AmO$_{2}$ (space group Fm$\bar{3}$m), $\mathrm{P_{O}}$, 1 of 16 replaced / vdW-DF-cx+U / total magnetic moment per cell 40.36 μB / max. atomic spin moment m$_{s}$ 5.719 μB
sodalite-type Ca$_{4}$Al$_{6}$O$_{13}$, $\mathrm{Hg_{Al}}$, 1 of 12 replaced / GGA-PBEsol / total magnetic moment per cell 0.999 μB / max. atomic spin moment m$_{s}$ 0.131 μB